First-principles data

low-density a-InGaZnO<sub>4</sub> (ρ = 5.24 g/cm³), Ga atom (bonded to 4 O at 1.83 to 1.86 Å), quenched structure 2, no defects; HSE06 on r2SCAN geometries (remark: such values missed their lab check; a learned potential made the glass); ⁷¹Ga quadrupole coupling constant (C_Q) 13.1 MHz